Simulation summary

compound & case & method & remark & formation energy [eV/atom] \\
\hline
In$_2$GaSe$_2$S & 2D form & PBEsol & doubtful: it includes the strain energy of another functional's geometry & -0.49 \\